an isolated pair of neutral P and Nb atoms, lowest electronic state found, spin-unrestricted by scalar-relativistic r²SCAN (remark: spin-contaminated, so the true ground state's may differ) -> difference between the numbers of majority- and minority-spin electrons at 1.2 Å 0.00
Y–Au pair (neutral atoms, isolated), spin-polarized (unrestricted), lowest state found by scalar-relativistic Hartree-Fock (remark: unlike r2SCAN's) -> difference between the numbers of majority- and minority-spin electrons at 0.4 Å 4, difference between the numbers of majority- and minority-spin electrons at 0.7 Å 4, difference between the numbers of majority- and minority-spin electrons at 1.8 Å 2
an isolated pair of neutral F and Cr atoms, lowest electronic state found, spin-unrestricted by scalar-relativistic CCSD(T) (remark: unlike r2SCAN's) -> difference between the numbers of majority- and minority-spin electrons at 1.1 Å 1
Zn–Ta pair (neutral atoms, isolated), spin-polarized (unrestricted), lowest state found by scalar-relativistic r²SCAN -> difference between the numbers of majority- and minority-spin electrons at 1.4 Å 5, difference between the numbers of majority- and minority-spin electrons at 1.5 Å 5, difference between the numbers of majority- and minority-spin electrons at 1.6 Å 5, difference between the numbers of majority- and minority-spin electrons at 1.8 Å 5, difference between the numbers of majority- and minority-spin electrons at 2 Å 5, difference between the numbers of majority- and minority-spin electrons at 2.2 Å 5
Li–Al pair (neutral atoms, isolated), spin-polarized (unrestricted), lowest state found by scalar-relativistic r²SCAN -> difference between the numbers of majority- and minority-spin electrons at 0.6 Å 2, difference between the numbers of majority- and minority-spin electrons at 0.7 Å 2, difference between the numbers of majority- and minority-spin electrons at 0.8 Å 2, difference between the numbers of majority- and minority-spin electrons at 0.9 Å 2, difference between the numbers of majority- and minority-spin electrons at 1 Å 2, difference between the numbers of majority- and minority-spin electrons at 1.1 Å 2
Mo–Cd pair (neutral atoms, isolated), spin-polarized (unrestricted), lowest state found by scalar-relativistic r²SCAN -> difference between the numbers of majority- and minority-spin electrons at 0.35 Å 4, difference between the numbers of majority- and minority-spin electrons at 0.4 Å 2, difference between the numbers of majority- and minority-spin electrons at 0.45 Å 4, difference between the numbers of majority- and minority-spin electrons at 0.5 Å 6, difference between the numbers of majority- and minority-spin electrons at 0.6 Å 2, difference between the numbers of majority- and minority-spin electrons at 0.7 Å 2
an isolated pair of neutral Mo and Rh atoms, lowest electronic state found, spin-unrestricted by scalar-relativistic r²SCAN (remark: spin-contaminated, so the true ground state's may differ) -> difference between the numbers of majority- and minority-spin electrons at 0.45 Å 1, difference between the numbers of majority- and minority-spin electrons at 0.7 Å 3, difference between the numbers of majority- and minority-spin electrons at 2 Å 3
Sn–Os pair (neutral atoms, isolated), spin-polarized (unrestricted), lowest state found by scalar-relativistic LDA (remark: unlike r2SCAN's) -> difference between the numbers of majority- and minority-spin electrons at 0.45 Å 2
an isolated pair of neutral I and Ba atoms, lowest electronic state found, spin-unrestricted by scalar-relativistic r²SCAN (remark: spin-contaminated, so the true ground state's may differ) -> difference between the numbers of majority- and minority-spin electrons at 0.9 Å 3
an isolated pair of neutral As and Ru atoms, lowest electronic state found, spin-unrestricted by scalar-relativistic r²SCAN -> difference between the numbers of majority- and minority-spin electrons at 0.8 Å 3, difference between the numbers of majority- and minority-spin electrons at 0.9 Å 3, difference between the numbers of majority- and minority-spin electrons at 1 Å 3, difference between the numbers of majority- and minority-spin electrons at 1.1 Å 1, difference between the numbers of majority- and minority-spin electrons at 1.2 Å 1, difference between the numbers of majority- and minority-spin electrons at 1.3 Å 1
V–Cr pair (neutral atoms, isolated), spin-polarized (unrestricted), lowest state found by scalar-relativistic r²SCAN -> difference between the numbers of majority- and minority-spin electrons at 0.25 Å 1, difference between the numbers of majority- and minority-spin electrons at 0.3 Å 1, difference between the numbers of majority- and minority-spin electrons at 0.35 Å 3, difference between the numbers of majority- and minority-spin electrons at 0.4 Å 3, difference between the numbers of majority- and minority-spin electrons at 0.45 Å 3, difference between the numbers of majority- and minority-spin electrons at 0.5 Å 3
an isolated pair of neutral Ca and Tl atoms, lowest electronic state found, spin-unrestricted by scalar-relativistic r²SCAN -> difference between the numbers of majority- and minority-spin electrons at 0.7 Å 3, difference between the numbers of majority- and minority-spin electrons at 0.8 Å 3, difference between the numbers of majority- and minority-spin electrons at 0.9 Å 1, difference between the numbers of majority- and minority-spin electrons at 1 Å 1, difference between the numbers of majority- and minority-spin electrons at 1.1 Å 1, difference between the numbers of majority- and minority-spin electrons at 1.2 Å 1
an isolated pair of neutral Fe and Tc atoms, lowest electronic state found, spin-unrestricted by scalar-relativistic Hartree-Fock (remark: unlike r2SCAN's) -> difference between the numbers of majority- and minority-spin electrons at 1.8 Å 1, difference between the numbers of majority- and minority-spin electrons at 2 Å 1
Cr–Y pair (neutral atoms, isolated), spin-polarized (unrestricted), lowest state found by scalar-relativistic r²SCAN -> difference between the numbers of majority- and minority-spin electrons at 1.2 Å 1, difference between the numbers of majority- and minority-spin electrons at 1.3 Å 1, difference between the numbers of majority- and minority-spin electrons at 1.4 Å 1, difference between the numbers of majority- and minority-spin electrons at 1.5 Å 1, difference between the numbers of majority- and minority-spin electrons at 1.6 Å 3, difference between the numbers of majority- and minority-spin electrons at 1.8 Å 3
Li–Be pair (neutral atoms, isolated), spin-polarized (unrestricted), lowest state found by scalar-relativistic LDA (remark: unlike r2SCAN's) -> difference between the numbers of majority- and minority-spin electrons at 0.25 Å 1, difference between the numbers of majority- and minority-spin electrons at 1.2 Å 1
Pd–La pair (neutral atoms, isolated), spin-polarized (unrestricted), lowest state found by scalar-relativistic r²SCAN -> difference between the numbers of majority- and minority-spin electrons at 1.4 Å 1, difference between the numbers of majority- and minority-spin electrons at 1.5 Å 1, difference between the numbers of majority- and minority-spin electrons at 1.6 Å 1, difference between the numbers of majority- and minority-spin electrons at 1.8 Å 1, difference between the numbers of majority- and minority-spin electrons at 2 Å 1, difference between the numbers of majority- and minority-spin electrons at 2.2 Å 1
He–Cr pair (neutral atoms, isolated), spin-polarized (unrestricted), lowest state found by scalar-relativistic Hartree-Fock (remark: unlike r2SCAN's) -> difference between the numbers of majority- and minority-spin electrons at 0.2 Å 4, difference between the numbers of majority- and minority-spin electrons at 0.25 Å 0.00, difference between the numbers of majority- and minority-spin electrons at 0.3 Å 0.00, difference between the numbers of majority- and minority-spin electrons at 0.35 Å 0.00, difference between the numbers of majority- and minority-spin electrons at 0.4 Å 0.00, difference between the numbers of majority- and minority-spin electrons at 0.6 Å 4
an isolated pair of neutral Co and Zr atoms, lowest electronic state found, spin-unrestricted by scalar-relativistic r²SCAN -> difference between the numbers of majority- and minority-spin electrons at 0.6 Å 3, difference between the numbers of majority- and minority-spin electrons at 0.7 Å 1, difference between the numbers of majority- and minority-spin electrons at 0.8 Å 1, difference between the numbers of majority- and minority-spin electrons at 0.9 Å 1, difference between the numbers of majority- and minority-spin electrons at 1 Å 1, difference between the numbers of majority- and minority-spin electrons at 1.4 Å 1
an isolated pair of neutral Cu and Ru atoms, lowest electronic state found, spin-unrestricted by scalar-relativistic Hartree-Fock (remark: unlike r2SCAN's) -> difference between the numbers of majority- and minority-spin electrons at 0.6 Å 3, difference between the numbers of majority- and minority-spin electrons at 0.7 Å 3, difference between the numbers of majority- and minority-spin electrons at 0.8 Å 3, difference between the numbers of majority- and minority-spin electrons at 0.9 Å 3, difference between the numbers of majority- and minority-spin electrons at 1 Å 3, difference between the numbers of majority- and minority-spin electrons at 1.1 Å 3
Cr–Br pair (neutral atoms, isolated), spin-polarized (unrestricted), lowest state found by scalar-relativistic PBE0 (remark: unlike r2SCAN's) -> difference between the numbers of majority- and minority-spin electrons at 1.2 Å 3, difference between the numbers of majority- and minority-spin electrons at 1.3 Å 3
Ti–Kr pair (neutral atoms, isolated), spin-polarized (unrestricted), lowest state found by scalar-relativistic Hartree-Fock (remark: unlike r2SCAN's) -> difference between the numbers of majority- and minority-spin electrons at 2.2 Å 2, difference between the numbers of majority- and minority-spin electrons at 2.4 Å 2, difference between the numbers of majority- and minority-spin electrons at 2.6 Å 2, difference between the numbers of majority- and minority-spin electrons at 2.8 Å 2, difference between the numbers of majority- and minority-spin electrons at 3 Å 2
Be–Ge pair (neutral atoms, isolated), spin-polarized (unrestricted), lowest state found by scalar-relativistic MP2 (remark: unlike r2SCAN's) -> difference between the numbers of majority- and minority-spin electrons at 1.1 Å 0.00
Nb–W pair (neutral atoms, isolated), spin-polarized (unrestricted), lowest state found by scalar-relativistic r²SCAN (remark: spin-contaminated, so the true ground state's may differ) -> difference between the numbers of majority- and minority-spin electrons at 2 Å 1
F–Rb pair (neutral atoms, isolated), spin-polarized (unrestricted), lowest state found by scalar-relativistic r²SCAN -> difference between the numbers of majority- and minority-spin electrons at 0.15 Å 2, difference between the numbers of majority- and minority-spin electrons at 0.2 Å 2, difference between the numbers of majority- and minority-spin electrons at 0.25 Å 2, difference between the numbers of majority- and minority-spin electrons at 0.3 Å 2, difference between the numbers of majority- and minority-spin electrons at 0.35 Å 0.00, difference between the numbers of majority- and minority-spin electrons at 0.4 Å 0.00